L21 ZrCu2In | r2SCAN meta-GGA | DOS near EF (about ±0.2 eV) 0.312 states/eV per atom | mean magnitude of the group velocity on the Fermi surface 7.336 10⁵ m/s
TiRhAs, slab model of the (110) surface, slab thickness of about 8 Å, indexed in the ordered cell, As atoms nearest the surface replaced with Bi | r2SCAN meta-GGA | DOS near EF (about ±0.2 eV) 0.377 states/eV per atom
LuSn2 (001) (Cmcm), film 10.6 angstroms in thickness | r2SCAN+SOC | DOS near EF (about ±0.2 eV) 0.562 states/eV per atom
Ni3P, (001) film, about 10 Å thick, with Co for the outermost Ni | HSE06 hybrid DFT | DOS near EF (about ±0.2 eV) 0.323 states/eV per atom | spin polarisation near the Fermi level 8.71 % | maximum atom-resolved spin moment 1.756 μ_B
Ru2Ir3Co2 (100) (C2/m), film 8.7 angstroms in thickness | vdW-DF2 | DOS near EF (about ±0.2 eV) 1.371 states/eV per atom | spin polarisation near the Fermi level -13.56 % | maximum atom-resolved spin moment 1.688 μ_B
Hf8C2N3 (C2/m), (100) surface, 10.5 Å film | DFT (PBEsol) | DOS near EF (about ±0.2 eV) 0.582 states/eV per atom
ZrTiN2 (010) (C2/m), film 4.7 angstroms in thickness | r2SCAN meta-GGA | DOS near EF (about ±0.2 eV) 0.548 states/eV per atom
Zr2PdZn2 (P4/mbm) | HSE06 hybrid DFT | DOS near EF (about ±0.2 eV) 0.535 states/eV per atom
LaIrIn4 (001) (Pmma), film 14.9 angstroms in thickness | HSE06 hybrid DFT | DOS near EF (about ±0.2 eV) 0.329 states/eV per atom
SrAl (11-20) (R-3m), film 11.2 angstroms in thickness | HSE03 | DOS near EF (about ±0.2 eV) 0.749 states/eV per atom
SrMgZn, slab model of the (001) surface, slab thickness of about 8 Å, indexed in the ordered cell, Sr atoms nearest the surface replaced with Ba | DFT-LDA | DOS near EF (about ±0.2 eV) 0.788 states/eV per atom
V2S3 (R-3c) | TM | DOS near EF (about ±0.2 eV) 0.505 states/eV per atom
HfSnS2Te2 (P2/m), sheet, 1 layer | rev-vdW-DF2 | DOS near EF (about ±0.2 eV) 0.152 states/eV per atom
YPdGa2 (Cmcm) | DFT (PBEsol) | DOS near EF (about ±0.2 eV) 0.419 states/eV per atom
Ni2MnGa (100) (I4/mmm), film 5.6 angstroms in thickness | DFT-LDA | DOS near EF (about ±0.2 eV) 0.718 states/eV per atom | spin polarisation near the Fermi level -33.03 % | maximum atom-resolved spin moment 3.704 μ_B
MnAg3Se4 (100) (I-42m), film 11.7 angstroms in thickness | DFT (PBEsol) | DOS near EF (about ±0.2 eV) 0.367 states/eV per atom | spin polarisation near the Fermi level 56.30 % | maximum atom-resolved spin moment 2.738 μ_B
LaRhSn2 (Cmcm), (100) surface, 4.5 Å film | HSE06 hybrid DFT | DOS near EF (about ±0.2 eV) 0.424 states/eV per atom
MgCd4O5 (001) (I4/mmm), film 11.5 angstroms in thickness | DFT (PBEsol) | DOS near EF (about ±0.2 eV) 0.211 states/eV per atom
SrRu2SiP (I4mm), (100) surface, 6.2 Å film | DFT (PBEsol) | DOS near EF (about ±0.2 eV) 0.794 states/eV per atom
Ni4CuAl3 (P4/mmm), (110) surface, 6.1 Å film | DFT-LDA | DOS near EF (about ±0.2 eV) 0.572 states/eV per atom
Ta4AuC2As (11-20) (P-6m2), film 8.1 angstroms in thickness | DFT (PBEsol) | DOS near EF (about ±0.2 eV) 0.625 states/eV per atom
Pt2PdB (Cmcm), (110) surface, 9.7 Å film | r2SCAN+rVV10 | DOS near EF (about ±0.2 eV) 0.557 states/eV per atom
Y2Cu2GeSn (11-20) (P3m1), film 8.7 angstroms in thickness | DFT (PBEsol) (remark: doubtful) | DOS near EF (about ±0.2 eV) 0.384 states/eV per atom
W4Rh5Zn (P4/mmm), (110) surface, 5.8 Å film | HISS | DOS near EF (about ±0.2 eV) 0.614 states/eV per atom
YPd2ZnGa2 (P-3m1) | r2SCAN+SOC | DOS near EF (about ±0.2 eV) 0.410 states/eV per atom
Zr2Sn (11-20) (P63/mmc), film 10.0 angstroms in thickness | HISS (remark: doubtful) | DOS near EF (about ±0.2 eV) 0.442 states/eV per atom
Y2TeS (P63/mmc) | r2SCAN+SOC | DOS near EF (about ±0.2 eV) 0.268 states/eV per atom
RuNiCu (010) (Imm2), film 7.2 angstroms in thickness | DFT (PBEsol) | DOS near EF (about ±0.2 eV) 1.315 states/eV per atom | spin polarisation near the Fermi level -17.89 % | maximum atom-resolved spin moment 0.613 μ_B
LaYInGa (110) (P4mm), film 7.8 angstroms in thickness | DFT (PBEsol) | DOS near EF (about ±0.2 eV) 1.206 states/eV per atom
NaFeH3 (P63/mmc) | DFT (PBEsol) | DOS near EF (about ±0.2 eV) 0.461 states/eV per atom | spin polarisation near the Fermi level -66.61 % | Hill-averaged shear modulus GH 19.76 GPa | Young's modulus E in the Hill approximation 50.45 GPa | c11 53.86 GPa | c12 17.09 GPa
W3B2 (P4/mbm), (101) surface, 9.7 Å film | DFT (PBEsol) | DOS near EF (about ±0.2 eV) 0.571 states/eV per atom
Ba2AuO4 (001) (I4/mmm), film 19.3 angstroms in thickness | HSE12s | DOS near EF (about ±0.2 eV) 0.046 states/eV per atom